Simulation summary

With r2SCAN+SOC, we obtain for a neutral Au-on-Al antisite (Au_Al) in V4AuAlC2 in P-6m2, No. 187 (vs. pure elements, 32 atoms/cell) (remark: doubtful: it includes the strain energy of another functional's geometry) a formation energy E_f of 0.34 eV.